Calculated properties

| Formula | Symmetry | Functional | Volume [Å³ per atom] |
|---|---|---|---|
| Ba₂Cr₂Fe₄O₁₁ | C2, monoclinic | r²SCAN+U | 14.1 |